DFT results

| crystal | space group | system | theory | remark | result |
|---|---|---|---|---|---|
| trigonal Mg3Zn5S5Se3 | #156 | - | r²SCAN | - | hole mass (harmonic mean over directions) 0.458 m_e |
| orthorhombic Al3PAsSb | #21 | uniaxial strain ∥ [010]: -1% | B3PW91 | - | calculated smallest direct gap 2.179 eV |
| cubic PdAg | #227 | - | GGA-PBEsol | - | volume 15 Å³ per atom |
| trigonal Be3Hg2ZnSe6 | #156 | - | revTPSS | doubtful: it includes the strain energy of another functional's geometry | formation energy -0.5 eV per atom |